Calculated properties

- amorphous SiO₂ bearing 4.1 OH groups per square nanometer, C atom (in a molecule with no bond to the surface; bonded to 3 H and C) of intact adsorbed BuSH, adsorbed at a surface density of 0.69 × 10¹⁴ per cm²: r2SCAN ΔSCF on r2SCAN+rVV10 geometries (remark: its lab check passed, but had no case like this; one small patch, and a learned potential made the glass; the surface is metastable, as it has a lower form) carbon 1s ionisation energy referred to the adsorbate-free surface's vacuum level after calibration against a single measured line 289.52 eV